* PbSiGe2 (P3m1, No. 156): DFT (PBEsol) calculated electronic band gap 0.00 eV